r2SCAN meta-GGA predicts that monoclinic PuSrCs₂O₄ [P2/m, No. 10] has a distance to the next valence band of its spin of 0.13 eV.